Q: What does harmonic transition-state theory on RPBE//rev-vdW-DF2 give for the reaction Al(N(CH3)3)* → Al* + N(CH3)3* on Rh(111) precovered with 9.9 AlCl per nm² (1.01 nm² cell) (remark: the surface itself rearranges; the layer rearranges into a higher form than its reference, and a lower one may exist; an adsorbed state may be short-lived; the saddle has no imaginary mode on a rigid slab)?
A: The log10(k_1/s⁻¹), forward step, T = 200 °C is 8.3, the log10(k_1/s⁻¹), forward step, T = 300 °C is 9.2 and the log10(k_1/s⁻¹), forward step, T = 400 °C is 9.8.

Task: estimate the harmonic transition-state theory on rev-vdW-DF2 result for the reaction Al(CH3CH(CH2)CH3)2(hfac)* → Al(CH3CH(CH2)CH3)2* + hfac* on Al/Cu-terminated θ-CuAl2(101) (hfac: hexafluoroacetylacetonate) (remark: this method missed its lab check on barriers; the surface itself rearranges; DFT didn't follow the whole path).
Answer: log10(k_1/s⁻¹), forward step, T = 200 °C 3.3, log10(k_1/s⁻¹), forward step, T = 300 °C 5.3, log10(k_1/s⁻¹), forward step, T = 400 °C 6.7, log10(k_rev/s⁻¹) at 300 °C, per site at unit coverages 7.5 and log10 of the reaction probability per gas-surface collision at 300 °C 0.0

Task: estimate the harmonic transition-state theory on r2SCAN+rVV10//rev-vdW-DF2 result for the elementary step AlH(CH₃)₂* → AlH(CH₃)* + CH₃* on NiAl(110) (Al/Ni termination) precovered with 3.7 Cp per nm² (slab cell with a surface area of 1.64 nm²) (remark: the same calculation in rev-vdW-DF2 missed its lab check on clean surfaces' barriers; the layer rearranges into a higher form than its reference, and a lower one may exist; the barrier may be far too high, as the path may not begin at the reactant's lowest pose).
Answer: log10(k_1/s⁻¹), forward step, T = 200 °C 8.2, log10(k_1/s⁻¹), forward step, T = 300 °C 8.9 and log10(k_1/s⁻¹), forward step, T = 400 °C 9.4

Q: What does harmonic transition-state theory on optB88-vdW//rev-vdW-DF2 give for CHCHC* → CCHC* + H* on Si-terminated HfSi(210) (b < c < a) (remark: the same calculation in rev-vdW-DF2 missed its lab check on barriers)?
A: The log10(k_1/s⁻¹), forward step, T = 200 °C is 0.9, the log10(k_1/s⁻¹), forward step, T = 300 °C is 3.1, the log10(k_1/s⁻¹), forward step, T = 400 °C is 4.6 and the log10(k_rev/s⁻¹) at 300 °C, per site at unit coverages is 7.4.

Task: estimate the harmonic transition-state theory on optB88-vdW//rev-vdW-DF2 result for the reaction Nb(CH3)3Cl2* → Nb(CH3)2Cl2* + CH3* on Si-terminated NbSi2(10-12) precovered with 13.7 Si per nm² (1.53 nm² cell) (remark: the same calculation in rev-vdW-DF2 missed its lab check on clean surfaces' barriers; an adsorbed state may be short-lived; a ligand has nearly left the adsorbed molecule; the layer has a lower arrangement that the search missed; the barrier may be too high, as the path starts above the reactants' lowest state; may be too fast, as any rise to the separated fragments isn't counted).
Answer: log10(k_1/s⁻¹), forward step, T = 200 °C 4.2, log10(k_1/s⁻¹), forward step, T = 300 °C 5.4 and log10(k_1/s⁻¹), forward step, T = 400 °C 6.4

Task: estimate the harmonic transition-state theory on optB88-vdW//rev-vdW-DF2 result for the reaction Ru(cymene)(chd)* + O* → Ru(cyclo[CH2CHCHCHCHCH])(cymene)* + OH* on Ru(0001) precovered with 7.5 O per nm² (1.59 nm² cell, chd: 1,3-cyclohexadiene, cymene: p-cymene) (remark: the same calculation in rev-vdW-DF2 missed its lab check on clean surfaces' barriers; includes a transfer of charge that depends on the cell, and is probably overstated; may be too fast, as any rise to the separated fragments isn't counted).
Answer: log10 of the forward reaction rate per site in s⁻¹ at unit coverages and 200 °C 7.5, log10 of the forward reaction rate per site in s⁻¹ at unit coverages and 300 °C 8.3 and log10 of the forward reaction rate per site in s⁻¹ at unit coverages and 400 °C 8.9

Q: What does harmonic transition-state theory on r2SCAN+rVV10//rev-vdW-DF2 give for CH₂CCCCH* dissociation into CH₂CCC* and CH* on the Co/Si-terminated CoSi₂(110) surface (remark: the same calculation in rev-vdW-DF2 missed its lab check on barriers; the surface itself rearranges)?
A: The log10(k_1/s⁻¹), forward step, T = 200 °C is -0.7, the log10(k_1/s⁻¹), forward step, T = 300 °C is 1.8, the log10(k_1/s⁻¹), forward step, T = 400 °C is 3.6 and the log10(k_rev/s⁻¹) at 300 °C, per site at unit coverages is 1.4.

Task: estimate the harmonic transition-state theory on optB88-vdW//rev-vdW-DF2 result for the surface reaction cyclo[CH₂CH₂CHCHCH](ads) → CpH(ads) + H(ads) on Si/Ti-terminated Ti₅Si₃(0001) (remark: the same calculation in rev-vdW-DF2 missed its lab check on barriers; the program warned about an electronic state).
Answer: log10(k_1/s⁻¹), forward step, T = 200 °C 6.7, log10(k_1/s⁻¹), forward step, T = 300 °C 8.0, log10(k_1/s⁻¹), forward step, T = 400 °C 8.9 and log10(k_rev/s⁻¹) at 300 °C, per site at unit coverages -1.1

Task: estimate the harmonic transition-state theory on optB88-vdW//rev-vdW-DF2 result for the decomposition of MoBr₄* to MoBr₃* + Br* over silicon-terminated Mo₃Si(110) with preadsorbed chlorine (7.4 atoms/nm²) (slab cell with a surface area of 1.35 nm²) (remark: the same calculation in rev-vdW-DF2 missed its lab check on clean surfaces' barriers; the layer rearranges into a higher form than its reference, and a lower one may exist; may be too fast, as any rise to the separated fragments isn't counted).
Answer: log10(k_1/s⁻¹), forward step, T = 200 °C 8.5, log10(k_1/s⁻¹), forward step, T = 300 °C 9.1 and log10(k_1/s⁻¹), forward step, T = 400 °C 9.6

Q: What does harmonic transition-state theory on r2SCAN+rVV10//rev-vdW-DF2 give for the surface reaction HCOOH_ads → COOH_ads + H_ads on single-crystal Ir(100) (remark: the same calculation in rev-vdW-DF2 missed its lab check on barriers)?
A: The log10(k_1/s⁻¹), forward step, T = 200 °C is 9.1, the log10(k_1/s⁻¹), forward step, T = 300 °C is 9.7, the log10(k_1/s⁻¹), forward step, T = 400 °C is 10.1, the log10(k_rev/s⁻¹) at 300 °C, per site at unit coverages is -0.4 and the log10 of the reaction probability per gas-surface collision at 300 °C is 0.0.

Q: What does harmonic transition-state theory on r2SCAN+rVV10//rev-vdW-DF2 give for the splitting of Mo(PF₃)₄* into Mo(PF₃)₃* and PF₃* on the Mo₅Si₃(110) surface with silicon as the outermost layer (remark: the same calculation in rev-vdW-DF2 missed its lab check on barriers; no saddle was found on the path)?
A: The log10(k_1/s⁻¹), forward step, T = 200 °C is 5.2, the log10(k_1/s⁻¹), forward step, T = 300 °C is 6.5, the log10(k_1/s⁻¹), forward step, T = 400 °C is 7.4 and the log10(k_rev/s⁻¹) at 300 °C, per site at unit coverages is -3.3.

Q: What does harmonic transition-state theory on optB88-vdW//rev-vdW-DF2 give for the reaction HfH(NH2)Cl* → HfHCl* + NH2* on Hf/N-terminated HfN(100) (remark: the same calculation in rev-vdW-DF2 missed its lab check on barriers)?
A: The log10(k_1/s⁻¹), forward step, T = 200 °C is 0.6, the log10(k_1/s⁻¹), forward step, T = 300 °C is 2.8, the log10(k_1/s⁻¹), forward step, T = 400 °C is 4.3 and the log10(k_rev/s⁻¹) at 300 °C, per site at unit coverages is 9.6.

Q: What does harmonic transition-state theory on RPBE//rev-vdW-DF2 give for the reaction SiH3CH3* → CH3* + SiH3* on Co/Si-terminated CoSi(100) precovered with 1.9 (EtCp) per nm² (slab cell with a surface area of 1.56 nm²) (remark: it may split as it lands)?
A: The log10(k_1/s⁻¹), forward step, T = 200 °C is 1.7, the log10(k_1/s⁻¹), forward step, T = 300 °C is 3.5 and the log10(k_1/s⁻¹), forward step, T = 400 °C is 4.7.

Task: estimate the harmonic transition-state theory on RPBE//rev-vdW-DF2 result for the reaction HCOOH* → HCOO* + H* on Mo(110) precovered with 2.7 N(CH3)2 per nm² (1.12 nm² cell).
Answer: log10(k_1/s⁻¹), forward step, T = 200 °C 10.9, log10(k_1/s⁻¹), forward step, T = 300 °C 11.3, log10(k_1/s⁻¹), forward step, T = 400 °C 11.6 and log10(k_rev/s⁻¹) at 300 °C, per site at unit coverages -2.0

Task: estimate the harmonic transition-state theory on optB88-vdW//rev-vdW-DF2 result for the conversion of adsorbed Al(CH₃)₂ and adsorbed RuCl₂(CO)₃ into adsorbed Al(CH₃)₂Cl and adsorbed RuCl(CO)₃ on Al/Ru-terminated RuAl(110) (remark: the same calculation in rev-vdW-DF2 missed its lab check on barriers; the saddle is only one stage's, and another may be higher; the barrier may be too low, as DFT didn't follow the whole path; the barrier may be far too high, as the path may not begin at the reactant's lowest pose; DFT didn't follow the whole path).
Answer: log10 of the forward reaction rate per site in s⁻¹ at unit coverages and 200 °C -12.3, log10 of the forward reaction rate per site in s⁻¹ at unit coverages and 300 °C -8.2, log10 of the forward reaction rate per site in s⁻¹ at unit coverages and 400 °C -5.3 and log10(k_rev/s⁻¹) at 300 °C, per site at unit coverages -13.0

Q: What does harmonic transition-state theory on RPBE//rev-vdW-DF2 give for the reaction CH* → C* + H* on Ni-terminated δ-Ni2Si(100) (axes b < a < c) precovered with 13.4 Si per nm² (slab cell with a surface area of 1.05 nm²)?
A: The log10(k_1/s⁻¹), forward step, T = 200 °C is -6.6, the log10(k_1/s⁻¹), forward step, T = 300 °C is -3.1 and the log10(k_1/s⁻¹), forward step, T = 400 °C is -0.6.

Task: estimate the harmonic transition-state theory on optB88-vdW//rev-vdW-DF2 result for *CHC(O)CHC(O)O + *O → *CC(O)CHC(O)O + *OH on Pt(111) (remark: the same calculation in rev-vdW-DF2 missed its lab check on barriers).
Answer: log10 of the forward reaction rate per site in s⁻¹ at unit coverages and 200 °C -1.5, log10 of the forward reaction rate per site in s⁻¹ at unit coverages and 300 °C 1.1, log10 of the forward reaction rate per site in s⁻¹ at unit coverages and 400 °C 2.9 and log10(k_rev/s⁻¹) at 300 °C, per site at unit coverages 1.7

Q: What does harmonic transition-state theory on r2SCAN+rVV10//rev-vdW-DF2 give for the reaction Al(dmap)I* → Al(dmap)* + I* on Al-terminated Ni2Al3(10-11) (dmap: 1-dimethylamino-2-propoxide) (remark: the same calculation in rev-vdW-DF2 missed its lab check on barriers)?
A: The log10(k_1/s⁻¹), forward step, T = 200 °C is 9.5, the log10(k_1/s⁻¹), forward step, T = 300 °C is 10.1, the log10(k_1/s⁻¹), forward step, T = 400 °C is 10.5 and the log10(k_rev/s⁻¹) at 300 °C, per site at unit coverages is 9.0.

Q: What does harmonic transition-state theory on RPBE//rev-vdW-DF2 give for the surface reaction CH₃CHCH₂* → CH₃CHCH* + H* over η2-CuAl(001) (Al/Cu termination, b < c < a setting)?
A: The log10(k_1/s⁻¹), forward step, T = 200 °C is 1.0, the log10(k_1/s⁻¹), forward step, T = 300 °C is 3.2, the log10(k_1/s⁻¹), forward step, T = 400 °C is 4.8, the log10(k_rev/s⁻¹) at 300 °C, per site at unit coverages is 7.6 and the log10 of the reaction probability per gas-surface collision at 300 °C is -9.7.

Q: What does harmonic transition-state theory on RPBE//rev-vdW-DF2 give for the splitting of adsorbed SiCl₄ into adsorbed SiCl₃ and one chlorine adatom on Si-terminated NiSi₂(111) with silicon predeposited at an areal density of 15.6 atoms/nm² (slab cell with a surface area of 1.15 nm²) (remark: may be too fast, as any rise to the separated fragments isn't counted; the reactant is unbound in this method, so this means little)?
A: The log10(k_1/s⁻¹), forward step, T = 200 °C is 1.5, the log10(k_1/s⁻¹), forward step, T = 300 °C is 3.4 and the log10(k_1/s⁻¹), forward step, T = 400 °C is 4.7.

Q: What does harmonic transition-state theory on RPBE//rev-vdW-DF2 give for the reaction AlBrI* → AlI* + Br* on Al-terminated D023-ZrAl₃(110)?
A: The log10(k_1/s⁻¹), forward step, T = 200 °C is 9.9, the log10(k_1/s⁻¹), forward step, T = 300 °C is 10.3, the log10(k_1/s⁻¹), forward step, T = 400 °C is 10.7 and the log10(k_rev/s⁻¹) at 300 °C, per site at unit coverages is 10.6.

Q: What does harmonic transition-state theory on rev-vdW-DF2 give for the elementary reaction Ti(CH₃)Cl₃* → Ti(CH₃)Cl₂* + Cl* on the Si-terminated (111) surface of C54-phase TiSi₂ at a preadsorbed Ti coverage of 17.6 nm⁻² (slab cell with a surface area of 1.36 nm²) (remark: this method missed its lab check on clean surfaces' barriers; the program warned about an electronic state; it may split as it lands; may be too fast, as any rise to the separated fragments isn't counted)?
A: The log10(k_1/s⁻¹), forward step, T = 200 °C is 10.7, the log10(k_1/s⁻¹), forward step, T = 300 °C is 11.1 and the log10(k_1/s⁻¹), forward step, T = 400 °C is 11.4.

Q: What does harmonic transition-state theory on rev-vdW-DF2 give for the reaction MoO2I2* → MoOI2* + O* on Mo/Si-terminated tetragonal MoSi2(110) (remark: this method missed its lab check on barriers; it probably has a faster way to split; no saddle, as the path falls straight to the products)?
A: The log10(k_1/s⁻¹), forward step, T = 200 °C is 10.2, the log10(k_1/s⁻¹), forward step, T = 300 °C is 10.5, the log10(k_1/s⁻¹), forward step, T = 400 °C is 10.7, the log10(k_rev/s⁻¹) at 300 °C, per site at unit coverages is 8.5 and the log10 of the reaction probability per gas-surface collision at 300 °C is 0.0.

Q: What does harmonic transition-state theory on optB88-vdW//rev-vdW-DF2 give for the reaction Co(tmeda)* + O* → Co(CH3N(CH3)CH2CHN(CH3)CH3)* + OH* on Co(0001) (tmeda: tetramethylethylenediamine) (remark: the same calculation in rev-vdW-DF2 missed its lab check on barriers)?
A: The log10 of the forward reaction rate per site in s⁻¹ at unit coverages and 200 °C is -5.3, the log10 of the forward reaction rate per site in s⁻¹ at unit coverages and 300 °C is -2.1, the log10 of the forward reaction rate per site in s⁻¹ at unit coverages and 400 °C is 0.1 and the log10(k_rev/s⁻¹) at 300 °C, per site at unit coverages is 4.9.